First-principles data

DFT-PBE gives the Ag-Au compound Ag3Au (space group Pm-3m, cubic) (in the Ag3In lattice) an electronic density of states near the Fermi level (within about 0.2 eV) of 0.296 states/eV per atom.
DFT-PBE predicts that TaSbS5 (space group I4mm, tetragonal) has an electronic density of states near the Fermi level (within about 0.2 eV) of 0.443 states/eV per atom.